crystal	symmetry	case	theory	remark	energy relative to the P-43m order [meV/atom]
Hg3ZnS4	Amm2	Imm2 order	PET-OMat-S (machine-learned potential)	-	10.58
tetragonal Au3TaSe4	#111	-	LDA	doubtful: it includes the strain energy of another functional's geometry	48.99
tetragonal NaAu3ZrTe4	#111	-	r²SCAN	-	124.6